* gas-phase dissociation TaCl5(PMe3) → TaCl5 + PMe3: r2SCAN-D4//ωB97X-D3(BJ) (remark: not checked against measurements) BDE(0 K) 1.37 eV
* I atom loss from gaseous InF$_{2}$I to form InF$_{2}$: CCSD(T)//ωB97X-D3(BJ) (remark: not checked against measurements) BDE(0 K) 2.59 eV
* gas-phase dissociation Ta(NtBu)Br3 → TaBr3 + NtBu: B2GP-PLYP-D3(BJ)//ωB97X-D3(BJ) (remark: not checked against measurements; a ground state's spin is unsure) BDE(0 K) 6.85 eV
* gas-phase dissociation Te(OH)(OEt) → Te(OEt) + OH: PBE0-D3(BJ)//ωB97X-D3(BJ) (remark: not checked against measurements) BDE(0 K) 2.77 eV